Simulation summary

Compound; Symmetry; Case; Theory; Remark; Result
Ir2Si; Fm-3m; -; TM; -; volume 14.6 Å³/atom
HfVGa; P4/nmm; -; r2SCAN-L; -; density of states within about 0.2 eV of the Fermi level 0.837 states/eV per atom
Ag4MgSn; F-43m, cubic; using the MgCu4Sn cell parameters; r2SCAN meta-GGA; -; density of states within about 0.2 eV of the Fermi level 0.124 states/eV per atom
ordered Ge0.5Si0.5O2; Cmmm, orthorhombic; at p = 6 GPa; r2SCAN meta-GGA; without LO-TO splitting; top optical phonon 933 cm-1